Calculated properties

crystal  symmetry  method  result
Bi4 I2 Ru1  #87  r2SCAN+rVV10  stiffness coefficient c16 -5.9 GPa
LaSc7  Fm-3m  r²SCAN  stiffness coefficient c11 65.3 GPa; stiffness coefficient c12 38.4 GPa; stiffness coefficient c44 42.8 GPa